Computed values

Bi3 Rb5 Sr2 in I4/mmm, #139 / HSE06 / calculated bandgap energy: 0.3 eV
NiCu in I41/amd / PBEsol / calculated bandgap energy: 0.0 eV
B4 MgO, with the lattice vectors of ZnO / PBE / calculated bandgap energy: 3.7 eV; vs measured: unstrained MgO (phase not stated): band gap = 7.8 eV (bulk value, approximate)
Fe2 La1 O6 Sr1 in R32, #155 / PBE / calculated bandgap energy: 0.0 eV